[r2SCAN meta-GGA] tetragonal Ni-Cu-Al compound NiCu4Al5 (P4/mmm, #123): atomic volume = 12.6 Å³ per atom
[PET-OMAD-S (machine-learned potential)] tetragonal calcium gallium nitride (Ca4Ga2N) (I41/amd, #141): atomic volume = 22.4 Å³ per atom